[r²SCAN] Y2MgZn4 (space group C2/m, monoclinic), (001) surface plane, outermost layer half a layer of Mg, subsurface Y: mean of the two principal surface stresses (tension positive) = 0.9 N/m
[r2SCAN with HSE06 band edges] wolframite-type scandium tantalate, vacant oxygen site (Va_O), 4g (0.28, 0.39, 0.06) (remark: further charges may be stable): number of unpaired electrons (q = +2) = 0.00, number of unpaired electrons (q = +1) = 1, number of unpaired electrons (q = 0) = 0.00, number of unpaired electrons (q = -1) = 1
[r2SCAN with HSE06 band edges] Ba2CaPd3O6 (space group Fmmm, orthorhombic), fluorine substitutional on oxygen (F_O), 32p site at (0.19, 0.12, 0.4), at the chemical potential limit giving the lowest defect formation energy (remark: further charges may be stable): formation energy (E_F = E_g/2) = 2.01 eV
[r²SCAN] Zr6O2N (space group Pnnm), (011) surface, ending in Zr2O over Zr2N: mean of the two principal surface stresses (tension positive) = 1.3 N/m
[r2SCAN+rVV10] hafnium tritelluride (HfTe3) (space group Cmcm, orthorhombic): area-normalized exfoliation energy = 21.5 meV Å⁻², E_exf per atom = 62 meV/atom, exfoliation energy from a more stable stacking = 23.8 meV Å⁻², density of states D(E_F) of the free-standing layer = 0.33 per eV per atom, Φ_monolayer = 5.11 eV
[r2SCAN with HSE06 band edges] Ag2HgSiS4 (space group Pmn21, orthorhombic), antisite mercury on the silver sublattice (Hg_Ag), defect formation energy minimized over growth conditions: formation energy (E_F = E_g/2) = 0.21 eV
[r2SCAN with HSE06 band edges] BeSiP2 (space group I-42d), Fe on Be's site, in the growth that favours it most: formation energy (E_F = E_g/2) = 1.09 eV
[HSE06] Na3SbO3 (space group I-43m, cubic), (100) surface plane, outermost layer Na, subsurface 2 Na, from the bulk band edges: conduction band minimum below the vacuum level = 0.58 eV
[r2SCAN+U] CaMoF6 (space group R-3, rhombohedral), (01-12) surface plane, outermost layer F, subsurface 2 F: sphere-integrated magnetic moment of the topmost molybdenum atoms = 1.03 μB
[HSE06] NbIrS4 (space group Pmn21): calculated monolayer band gap = 1.05 eV
[DD-RSH-CAM] HgPbP14 (space group Pnma), S on P's site, site 8d at 0.14 0.05 0.14: (-/+) level relative to the valence band maximum = 1.63 eV, (-/+) level's depth below the conduction band minimum = 0.48 eV
[r²SCAN] Zr5Al3 (space group P63/mcm, hexagonal), (0001) surface plane, outermost layer 2 Zr, subsurface Zr3Al3: work function = 3.15 eV; vs observed: Zr5Al3 (phase not stated): work function 3 eV (1550 K, approximate)
[r2SCAN with HSE06 band edges] monoclinic zinc tungstate, zinc interstitial (Zn_i), defect formation energy minimized over growth conditions (remark: further charges may be stable): formation energy (E_F = E_g/2) = -0.10 eV
[r2SCAN+rVV10] InGaSb2 (space group I-42d), Ga and In on each other's sites, charge: 0: close anti-site pair energy = 0.11 eV
[r2SCAN with HSE06 band edges] Ba4MgSi2N6 (space group Fddd), C on N's site, site 16f at 0.12 0.51 0.12, in the growth that favours it most: formation energy in the +1 charge state with the Fermi level at the valence band maximum = 1.69 eV, formation energy in the 0 charge state with the Fermi level at the valence band maximum = 2.04 eV, formation energy in the -1 charge state with the Fermi level at the valence band maximum = 3.24 eV
[r2SCAN with HSE06 band edges] HZO (HfZrO4) (space group P21, monoclinic), gallium substitutional on zirconium (Ga_Zr), defect formation energy minimized over growth conditions (remark: further charges may be stable): formation energy in the +1 charge state with the Fermi level at the valence band maximum = 1.39 eV, formation energy in the 0 charge state with the Fermi level at the valence band maximum = 2.56 eV, formation energy in the -1 charge state with the Fermi level at the valence band maximum = 3.48 eV